Simulation summary

We ran HSE06 hybrid DFT on O vacancy with added H near the amorphous HfO2/amorphous InGaZn4O7 interface (0.2 Å into the amorphous HfO2 from interface 1) (remark: one site in one model; the defect moves or rebonds away from this site; a lower structure may be missing; the passivant doesn't stay bonded at the defect; includes a wider rearrangement of the stack; not checked against measurements) and found that its binding energy (positive if bound) relative to interstitial H 4.7 Å into the amorphous HfO2 (Fermi level at the VBM of amorphous InGaZn4O7) is -1.13 eV, its binding energy (positive if bound) relative to interstitial H 4.7 Å into the amorphous HfO2 (Fermi level at mid-gap of amorphous InGaZn4O7) is -1.13 eV and its binding energy (positive if bound) relative to interstitial H 4.7 Å into the amorphous HfO2 (Fermi level at the CBM of amorphous InGaZn4O7) is -1.13 eV.